We ran LAK on r²SCAN geometries on an O atom (bonded to 4 In; 2.79 Å from the defect) at an O vacancy holding one H (charge +1; as H on metal; the missing O was bonded to 3 In and 1 Ga; nearest metals In at 2.0 Å, In at 2.4 Å, Ga at 2.5 Å, In at 2.6 Å and In at 2.8 Å) in amorphous ternary oxide containing indium and gallium in a mole ratio of 3 to 1 (remark: such values missed their lab check; a learned potential made the glass; includes a lasting rearrangement of the glass) and found that its nuclear quadrupole coupling constant C_Q of ¹⁷O is -2.36 MHz.

We ran HSE06 on r²SCAN geometries on an O atom (bonded to 1 In and 2 Ga; 2.33 Å from the defect) at an O vacancy with one H 2.9 Å away (charge -1; as H on metal; the missing O was bonded to 1 In and 2 Ga; the metals nearest to the vacant site are Ga at 1.4 Å, Ga at 1.6 Å, In at 2.2 Å, Ga at 2.8 Å and Ga at 3.5 Å) in amorphous phase of In-Ga-Zn-O with 2:3:1 cation stoichiometry (remark: such values missed their lab check; a learned potential made the glass; metals trap two of the electrons, and in HSE06 such forms are almost never as stable as charge +1) and found that its nuclear quadrupole coupling constant C_Q of ¹⁷O is 6.24 MHz.

When perovskite BaTiO3 with 2 Pb for Ba in 8 formula units (one quasi-random cell, stress-free, space group Cm, pseudocubic axes a ≤ b ≤ c, single domain at 0 K and fixed strain) is calculated with r²SCAN+rVV10 with PBEsol's Born charges and ε∞ (remark: this method missed its lab check; the cell is polar, so this may be a frozen ferroelectric's response), the lowest eigenvalue of ε(0) is 30.5, the intermediate principal component of the diagonalized static dielectric tensor is 143 and the highest principal value of the static permittivity tensor is 185.

When the fluorine–calcium complex (F_O–Ca_Al) in α-aluminum oxide (R-3c) (charge -1, spin 1/2, about C1 symmetry, nucleus: O with 4 Al at 1.86 to 1.99 Å, 1.88 Å from the atom with the most spin) is calculated with HSE06 hybrid DFT (remark: this charge is never the stable one), the smallest-magnitude principal value of the ¹⁷O hyperfine tensor is -93.6 MHz, the intermediate-magnitude principal value of the ¹⁷O hyperfine tensor is -93.8 MHz, the principal component of A(¹⁷O) with the largest absolute value is -112 MHz and the A_iso^core(¹⁷O) is 2.99 MHz.

When the gas-phase reaction Ti(CH3)(NH2)Cl2 + NH3 → Ti(CH3)(NH2)2Cl + HCl is calculated with ωB97X-D3(BJ), the distance between the newly bonded Ti and N atoms in the first product is 1.87 Å, the MBO of the newly formed Ti–N bond in product 1 is 1.16, the Hirshfeld stockholder charge on the first product's titanium atom is 0.54 e, the length of the newly formed H–Cl bond in the second product is 1.28 Å and the Mayer bond index for the H-Cl bond formed in the second product is 0.99.

We ran RPBE//r²SCAN+rVV10 on the ligand transfer F* + AlCl(CH3)2 → CH3* + AlFCl(CH3), which hands CH3 to a top Sc atom (originally bonded to 5 F; already with 2 CH3 in place of as many F) on ScF3(100) surface at its five-coordinated site (lateral cell area of 1.62 nm²) (remark: not checked against measurements; a ligand lies under the surface in that form) and found that its energy change of reaction at infinite separation of reactants and products, using the lowest-energy form of the surface found is 1.02 eV.

We ran binary-encounter-Bethe (BEB) theory on G0W0 levels//ωB97X-D3(BJ) on gaseous AlMe2 (name: dimethylaluminium) (remark: not checked against measurements) and found that its electron energy E_max at peak ionization cross section is 62 eV.

When the recoil ejection of SiHCl2 from the surface of Si(110), with one H on each top Si atom, then modified (added HCl: 3.2 per nm²) (kick along the outward normal to the group SiHCl2 as a whole, which has 1 Si-Si bond to the surface and whose Si lies 1.43 Å below the highest atom, 1.25 nm² cell at 0 K, one trajectory after a recoil of 5.125 eV) is calculated with r²SCAN molecular dynamics, the maximum atomic displacement in the slab as the SiHCl2 clears the surface is 1.24 Å.

When Zr–O bond cleavage in Zr(OH)3-OZr(OH)3 (a cluster model of ZrO2) by HF in aqueous solution (microsolvated by 4 additional H2O, etchant at 1 M, associative route (new group binds the metal first), not the lowest identified) is calculated with LC-ωPBE-D3(BJ)/SMD//B3LYP-D4 (remark: this method missed its lab check; the metal has fewer neighbors than in many solids, so may react far more easily than its film; the metal may hold too few waters; ωB97M-V's barriers on metals are below measured ones; forms with a further bridge, which can be much lower, were left out), the Gibbs free energy of activation ΔG‡ at 25 °C for the greatest climb from the reactants or any previously reached minimum is 52.3 kJ mol⁻¹.

We ran HSE06 hybrid DFT on rhenium replacing titanium (Re_Ti) in rutile titanium dioxide (remark: this charge state isn't settled) and found that its minimum Re–O interatomic distance in charge state +3 is 1.83 Å, its displacement of Re from the lattice site in charge state +3 is 0.01 Å, its minimum Re–O interatomic distance in charge state +2 is 1.86 Å, its displacement of Re from the lattice site in charge state +2 is 0.00 Å, its minimum Re–O interatomic distance in charge state +1 is 1.92 Å and its displacement of Re from the lattice site in charge state +1 is 0.00 Å.

When thermal ALD of Mo on Mo(111) from MoO2Cl2, then O2 (doses: 10 Pa for 2 s then 100 Pa for 10 s, with 5 s purges) is calculated with a mean-field microkinetic model on RPBE//rev-vdW-DF2 (worse than guessing on published processes) (remark: this model missed its lab check; a real surface may go on oxidising; saturation is unsure, as dense layers rebuild the surface; etching; that may be false, as this functional puts deposition too far uphill; etching may be this functional's error), the net growth per cycle of molybdenum at a deposition temperature of 400 °C is -4.6 atoms/nm².

We ran rev-vdW-DF2 with HSE06 band edges on beryllium replacing antimony (Be_Sb) in BiSbTe3 (P2/m) (ordered structure, atoms exchanged with the bulk elements) (remark: an unsure finite-size correction; not checked against measurements) and found that its formation energy ΔEf with the Fermi level at the center of the bandgap is 0.33 eV and its equilibrium charge state for a mid-gap Fermi level is -1 e.

We ran PBEsol + Boltzmann transport with a constant mean free path on Pd3Ta4Te16 (C2/m) (r²SCAN geometry, b < c < a setting) (remark: the same calculation in r2SCAN missed its lab check; without dispersion, so weakly bound layers or chains may lie too far apart; the mean Hall coefficient's sign depends on the scattering that is assumed; may not be converged; so anisotropic that a polycrystal's value can lie far from the mean) and found that its direction-averaged ordinary low-field Hall coefficient RH at 295 K (negative for electrons) is 7.60 ×10⁻¹⁰ m³/C.

When the silicon–carbon complex (Si_C–C_Si) in 4H-silicon carbide (P63mc) (4H host, defect with charge +1 and Cs point-group symmetry) is calculated with HSE06 at r²SCAN's lattice, the ⟨d(C–C)⟩ over 3 C neighbors of the defect C (96-site cell, single k-point) is 1.646 Å and the bond length r(Si–C) at the defect centre (96-site cell, one-point Brillouin-zone sampling) is 1.837 Å.

We ran r2SCAN meta-GGA on a C3≡Si• dangling bond near the Al2O3/4H-SiC(0001) interface (0.9 Å into the 4H-SiC from interface 1, the Si face, (0001), of 4H-SiC against Al2O3, total charge 0, reaction: Si-H + H′2 → Si-H′ + HH′) (remark: one path at one site in one model; the same calculation in HSE06 missed its lab check) and found that its energy of the reaction's starting structure, taking the isolated uncharged passivated site plus H2 in vacuum as zero is 1.17 eV, its ETS − [E(neutral passivated site) + E(H2, gas)] is 3.01 eV and its FS energy vs. lone neutral passivated center and H2(g) is 1.18 eV.

When the aqueous hydrolysis of the Si–H bond of Si(OSiH3)(SiH3)2–H with the help of NH3 (Si native oxide model cluster) (3 extra explicit H2O, [etchant] = 1 M, associative pathway) is calculated with ωB97M-V/C-PCM//B3LYP-D4 (remark: this method missed its lab check), the Gibbs free energy of activation ΔG‡ at 25 °C for the greatest climb from the reactants or any previously reached minimum is 72.8 kJ mol⁻¹ and the log10 k (Eyring, per bond, k in s⁻¹, 25 °C, 1 M etchant) is 0.0.

We ran DFT (PBEsol) on perovskite SrHfO3 with 1 Bi for Sr and 1 K for Sr in 8 formula units (lowest arrangement found, stress-free, space group Pm, pseudocubic axes a ≤ b ≤ c, single domain at 0 K and fixed strain) (remark: the same calculation in r2SCAN+rVV10 missed its lab check; the cell is polar, so this may be a frozen ferroelectric's response) and found that its lowest eigenvalue of ε(0) is 35.3, its intermediate principal component of the diagonalized static dielectric tensor is 44.3 and its highest principal value of the static permittivity tensor is 48.7.

We ran r²SCAN+rVV10//rev-vdW-DF2 on the reaction Ru(EtCp)2* → Ru(EtCp)* + (EtCp)* on Ru(0001) precovered with 7.5 CO per nm² (simulation cell of 1.59 nm² in the surface plane) (remark: the same calculation in rev-vdW-DF2 missed its lab check on clean surfaces' barriers; DFT didn't follow the whole path) and found that its activation energy from the adsorbed reactant is 1.26 eV.

We ran r²SCAN+rVV10 on the reaction Hf-O + H2 → Hf-H + H-O of one molecule with one Hf-O bond in amorphous phase of La2Hf2O7 (at one 1.98 Å bond picked for a low transition state, with the attacked Hf bonded to 6 O, and the leaving O to 1 Hf and 2 La at angles of 106° and 128° to the bond, before the molecule comes) (remark: a learned potential made the glass) and found that its partial charge of the attacked hafnium from Bader analysis is 2.57 e and its Bader charge on the leaving O atom is -1.34 e.

When an F atom (in F2S; bonded to S; one of 2 alike) of reacted SF4 (split into F2S (on Ge) and 2 × F (on Ge)) on bare Ge(100), with buckled dimers (p(2×2)) (coverage 0.78 per nm²) is calculated with HSE06 ΔSCF on r²SCAN+rVV10 geometries (remark: its lab check passed, but had no case like this; other products may be lower; less sure, as electrons probably drifted into a level that the hole pulls down), the F 1s BE (vs. E_vac of the adsorbate-free surface, one-point calibration to experiment) is 690.86 eV.

We ran RPBE//rev-vdW-DF2 on the reaction HCOOH* → HCO* + OH* on Rh(111) precovered with 1.9 (Cp) per nm² (1.57 nm² cell) (remark: an adsorbed state may be short-lived) and found that its activation energy from the adsorbed reactant is 0.78 eV.

When a parallel bilayer of CdI2-type ZnBr2 on GaSe in AbbA CaB stacking (sites lettered from the bottom, anions in capitals, strained to a common lattice) is calculated with optB86b-vdW (remark: not checked against measurements), the absolute VBM position (referenced to the vacuum above) is -5.855 eV and the conduction-band minimum (CBM) measured from the upper-surface vacuum level is -3.956 eV.

When the hydrogen–scandium complex (H_i–Sc_Hf) in baddeleyite-type hafnia (charge -1, spin 1/2, about C1 symmetry, nucleus: Hf with 7 O at 2.04 to 2.24 Å, 3.38 Å from the atom with the most spin) is calculated with PBEsol on HSE06 geometries (remark: hardly checked against measurements for such a metal; this charge is never the stable one; the orbital term is left out, and may be large; the isotropic part lacks core polarization), the ¹⁷⁷Hf isotropic hyperfine parameter a_iso is 23.3 MHz and the axial part (A∥ − A_iso)/2 of the ¹⁷⁷Hf hyperfine tensor is -1.12 MHz.

When the reaction Si-N-H* + Ti(NMe2)4 → Si-N-Ti(NMe2)3* + HNMe2 (next cycle's ligand exchange; following N-H* + SiCl4 → N-SiCl3* + HCl and then N-SiCl3* + NH3 → N-SiCl2(NH2)* + HCl and then N-SiCl2(NH2)* + NH3 → N-SiCl(NH2)2* + HCl and then N-SiCl(NH2)2* + NH3 → N-Si(NH2)3* + HCl; the grafted Si is bonded to one NH of the surface) on β-Si3N4(0001) with 6.0 NH2 and 6.0 NH per nm² (1.50 nm² cell) is calculated with HSE06-D3(BJ)//r²SCAN+rVV10 with a ωB97M-V cluster correction (remark: not checked against measurements), the E_ads before reaction (negative = bound) is -0.76 eV, the overall reaction energy ΔE (isolated reactants → isolated products) is -0.63 eV and the pre-desorption reaction energy E_rxn (vs. separated reactants) is -0.37 eV.

We ran a mean-field microkinetic model on optB88-vdW//rev-vdW-DF2 (worse than guessing on published processes) on thermal ALD of Ni2Al3 on Al-terminated Ni2Al3(10-11) from Ni(PF3)4, then AlCl3, then H2 (doses: 10 Pa for 2 s then 100 Pa for 10 s then 100 Pa for 10 s, with 5 s purges) (remark: this model missed its lab check; no growth of Ni2Al3, with solid AlF3 favoured; that may be false, as this functional puts deposition too far uphill) and found that its net growth per cycle of aluminum at a deposition temperature of 100 °C is 0.00 atoms/nm² and its net growth per cycle of nickel at a deposition temperature of 100 °C is 0.00 atoms/nm².

When an O atom (bonded to 2 Ga; 3.50 Å from the defect) at an O vacancy (charge 0; the missing O was bonded to 2 Ga and 1 Zn; nearest metals Ga at 1.2 Å, Ga at 1.5 Å, Zn at 2.7 Å, Ga at 3.5 Å and Zn at 3.6 Å) in amorphous ternary oxide containing gallium and zinc in a mole ratio of 2 to 1 is calculated with HSE06 on r²SCAN geometries (remark: such values missed their lab check; a learned potential made the glass; includes a lasting rearrangement of the glass), the nuclear quadrupole coupling constant C_Q of ¹⁷O is -5.29 MHz.

We ran RPBE//r²SCAN+rVV10 on the reaction O-SiH2I* + OH → O-SiHI* + H2O (hydrogen abstraction by a radical; following O-H* + SiH2I2 → O-SiH2I* + HI; the grafted Si is bonded to one O of the surface) on (101)-oriented alpha-cristobalite SiO2 with a silanol number of 4.9 OH/nm2 (all single silanols) (periodic cell with a 1.63 nm² cross section) (remark: not checked against measurements; a lower path may exist; depends by tenths of an eV on whether the radical is hydrogen-bonded; depends on whether the radical takes a hydrogen bond; the saddle may be that of another motion) and found that its transition-state energy above the adsorbed reactants is 0.12 eV, its ΔETS (vs. separated reactants) is -0.08 eV, its transition-state energy relative to the adsorbed products is 1.62 eV and its maximum rise in energy from any state to a later one on the full reaction and desorption profile is 0.22 eV.

When the reaction Al(CH3)2Cl* + CuI* → Al(CH3)2ClI* + Cu* on Al/Cu-terminated η2-CuAl(001) (axes b < c < a) is calculated with optB88-vdW//rev-vdW-DF2 (remark: this method puts whole depositions too far uphill), the reaction energy E_rxn, non-interacting separate adsorbates is 0.53 eV.

We ran r2SCAN meta-GGA on an O atom (bonded to 2 Ga and 1 Zn; 3.94 Å from the defect) at an O vacancy holding two H (charge +2; as one H on metal and a hydroxyl; the missing O was bonded to 2 Ga and 1 Zn; nearest metals Ga at 1.7 Å, Ga at 1.9 Å, Zn at 2.3 Å, Zn at 2.7 Å and Ga at 3.4 Å) in amorphous ternary oxide containing gallium and zinc in a mole ratio of 1 to 1 (remark: not checked against measurements; a learned potential made the glass; without the cell's charged background, about 0.2 eV higher per unit of positive charge; with the core hole its sign may differ) and found that its initial-state O 1s core-level binding energy shift relative to the O average in the defect-free film is 0.20 eV and its initial-state O 1s core-level binding energy shift relative to the same atom in the defect-free structure is -0.03 eV.

When P42/nmc tetragonal Hf0.5Zr0.5O2 containing 9.38% scandium and 9.38% phosphorus on the metal sites (fully relaxed, single Hf13Zr13Sc3P3O64 SQS) is calculated with r2SCAN meta-GGA (remark: not checked against measurements; the tetragonal cell is distorted, and is tetragonal only on average), the short lattice constant of the pseudocubic cell is 5.037 Å, the middle pseudocubic lattice parameter is 5.124 Å and the long-axis lattice parameter of the pseudocubic cell is 5.189 Å.

When gaseous GaF2(OH) (name: difluoro(hydroxo)gallium) is calculated with binary-encounter-Bethe (BEB) theory on G0W0 levels//ωB97X-D3(BJ) (remark: this method missed its lab check), the total electron-impact ionization cross section at the peak is 7.01 Å².

When Cl bound to the Mo vacancy in molybdenum phosphide (P-6m2) is calculated with PBEsol on rescaled r²SCAN geometries (remark: not checked against measurements), the log10 of the vacancy-to-host-atom ratio at which half of the chlorine is trapped at 100 °C is -51.3, the log10 of the vacancy-to-host-atom ratio at which half of the chlorine is trapped at 400 °C is -28.9 and the log10 of the vacancy-to-host-atom ratio at which half of the chlorine is trapped at 800 °C is -18.5.